Simulation summary

PBE+D3(BJ) run on InAlO3 (space group R3m), neutral In vacancy, 35-atom cell finished: net spin magnetic moment per cell = 3 Bohr magnetons, max. atomic spin moment ms = 0.343 Bohr magnetons
GGA-PBEsol run on WMoSe4, neutral W vacancy in a sheet, 36-atom cell (remark: doubtful) finished: net spin magnetic moment per cell = 2.002 Bohr magnetons
GGA-PBEsol run on wurtzite ZnO (space group P6_3mc), neutral Zn-site vacancy, 36-atom supercell (remark: doubtful: the moment doesn't fit the electron count, so bands are partly filled on this k-mesh) finished: net spin magnetic moment per cell = 1.816 Bohr magnetons, max. atomic spin moment ms = 0.157 Bohr magnetons
r²SCAN run on Si2CO6 (space group C2), N replacing O (site 1 of 3), 16.7% N doping finished: net spin magnetic moment per cell = 1 Bohr magnetons, max. atomic spin moment ms = 0.428 Bohr magnetons